PBEsol gives YScGaN$_{3}$ [Imm2] (at 15 GPa) a reciprocal of the direction-averaged inverse hole effective mass of 0.466 m_e.
PBE gives CsNaPb2Br6 [P4/mmm] (on the lattice of CsNaPb2I6) a reciprocal of the direction-averaged inverse hole effective mass of 0.249 m_e.
r2SCAN gives Pb$_{3}$ZrTi$_{2}$O$_{9}$ [Pm] (+3% shear strain between [100] and [010]) (remark: doubtful) a reciprocal of the direction-averaged inverse hole effective mass of 0.562 m_e.
PBEsol predicts that TaSbO$_{5}$ [I4mm] (remark: doubtful) has a reciprocal of the direction-averaged inverse hole effective mass of 1.463 m_e.
PBE gives Sc$_{5}$InN$_{6}$ [P$\bar{3}$m1] a reciprocal of the direction-averaged inverse hole effective mass of 0.385 m_e.
PBEsol gives ordered ZnS$_{0.5}$Se$_{0.5}$ [R3m] (at 1 GPa) a reciprocal of the direction-averaged inverse hole effective mass of 0.280 m_e.
LDA predicts that ordered Mg$_{0.5}$Zn$_{0.5}$Cl$_{2}$ [C2/m] (+1.6% biaxial strain in the (100) plane) (remark: doubtful) has a reciprocal of the direction-averaged inverse hole effective mass of 1.974 m_e.
PBE+D3(BJ) gives Sn5CdO6 [Cm] (remark: doubtful) a reciprocal of the direction-averaged inverse hole effective mass of 1.425 m_e.
PBE gives K2TeBr6 [Fm-3m] (at 2 GPa) a reciprocal of the direction-averaged inverse hole effective mass of 1.516 m_e.
PBE predicts that ZrTi2VO8 [Cm] (remark: doubtful) has a reciprocal of the direction-averaged inverse hole effective mass of 4.362 m_e.
PBEsol predicts that HfSnGe$_{2}$O$_{8}$ [I$\bar{4}$] (remark: doubtful) has a reciprocal of the direction-averaged inverse hole effective mass of 4.707 m_e.
r2SCAN gives KScSn2O6 [Pmm2] (remark: doubtful) a reciprocal of the direction-averaged inverse hole effective mass of 2.946 m_e.
PBEsol predicts that GeSi$_{2}$N$_{4}$ [Pm] (-3% biaxial strain in the (100) plane) (remark: doubtful) has a reciprocal of the direction-averaged inverse hole effective mass of 8.435 m_e.
SCAN gives Mg2TiGeO6 [R3] (+0.8% uniaxial strain along [0001]) a reciprocal of the direction-averaged inverse hole effective mass of 1.521 m_e.
PW91 gives ordered Rb$_{0.5}$Li$_{0.5}$BaCl$_{3}$ [P4/mmm] (at 3 GPa) (remark: doubtful) a reciprocal of the direction-averaged inverse hole effective mass of 4.591 m_e.
PBE predicts that orthorhombic CrVO$_{4}$ (remark: doubtful) has a reciprocal of the direction-averaged inverse hole effective mass of 1.911 m_e.
PBEsol gives CaSnO3 [Pm-3m] (on the lattice of CaTiO3) (remark: doubtful) a reciprocal of the direction-averaged inverse hole effective mass of 0.923 m_e.
GLLB-SC predicts that ordered W$_{0.5}$Mo$_{0.5}$S$_{0.75}$Se$_{1.25}$ [P3m1] has a reciprocal of the direction-averaged inverse hole effective mass of 0.986 m_e.
GFN1-xTB (tight binding) predicts that GeSi$_{2}$ [Cm] (at 2 GPa) (remark: doubtful: the gap is so narrow that the bands may be inverted) has a reciprocal of the direction-averaged inverse hole effective mass of 0.274 m_e.
PBE+D3(BJ) predicts that ordered In$_{0.75}$Ga$_{0.25}$Se$_{0.75}$S$_{0.25}$ [P3m1] has a reciprocal of the direction-averaged inverse hole effective mass of 0.146 m_e, an arithmetic mean of the Voigt and Reuss shear moduli of 16.13 GPa, a VRH Young's modulus of 40.75 GPa, an elastic stiffness constant C$_{11}$ of 70.65 GPa and an elastic stiffness constant C$_{12}$ of 24.11 GPa.
LDA predicts that HAlO$_{2}$ [Pa$\bar{3}$] (+2.4% uniaxial strain along [001]) has a reciprocal of the direction-averaged inverse hole effective mass of 1.076 m_e.
r2SCAN predicts that ordered Pb$_{3}$ZnS$_{1.5}$Se$_{2.5}$ [Pm] (on the lattice of Pb6Cd2S3Se5) has a reciprocal of the direction-averaged inverse hole effective mass of 0.320 m_e.
r2SCAN gives ordered Ca$_{0.5}$Ba$_{0.5}$Hf$_{0.5}$Zr$_{0.5}$O$_{3}$ [Pm] (+2% uniaxial strain along [100]) (remark: doubtful) a reciprocal of the direction-averaged inverse hole effective mass of 2.061 m_e.
PBE gives ordered Ge$_{0.5}$Si$_{0.5}$O$_{2}$ [P6$_{3}$] a reciprocal of the direction-averaged inverse hole effective mass of 2.087 m_e.
r2SCAN gives KBe2BO3F2 [R32] (at 20 GPa) a reciprocal of the direction-averaged inverse hole effective mass of 2.136 m_e.
PBEsol gives a two-dimensional (2D) nanosheet of HfO$_{2}$ a reciprocal of the direction-averaged inverse hole effective mass of 1.659 m_e.
PBE gives a two-dimensional (2D) nanosheet of HfSe$_{2}$ a reciprocal of the direction-averaged inverse hole effective mass of 0.182 m_e.
PBE predicts that half-Heusler TiPtGe [F-43m] (-0.8% biaxial strain in the (001) plane) has a reciprocal of the direction-averaged inverse hole effective mass of 0.646 m_e, a strain energy of 1.284 meV/atom and a ⟨σ$_{∥}$⟩ (tension positive) of -1.432 GPa.
r2SCAN predicts that ordered Rb$_{0.5}$K$_{0.5}$NbO$_{3}$ [P4/mmm] (+0.8% uniaxial strain along [001]) (remark: doubtful) has a reciprocal of the direction-averaged inverse hole effective mass of 1.470 m_e.
PBE gives CdBeSSe [P3m1] a reciprocal of the direction-averaged inverse hole effective mass of 0.383 m_e.
PBEsol predicts that InGaZnO$_{4}$ [R3m] (-1% uniaxial strain along [11-20]) (remark: doubtful) has a reciprocal of the direction-averaged inverse hole effective mass of 0.997 m_e.
PBE predicts that ordered Sn$_{0.5}$Ge$_{1.5}$SiN$_{4}$ [Pm] (+0.75% uniaxial strain along [100]) has a reciprocal of the direction-averaged inverse hole effective mass of 1.855 m_e, a strain energy of 0.240 meV/atom and a σ (uniaxial, tension positive) of 1.060 GPa.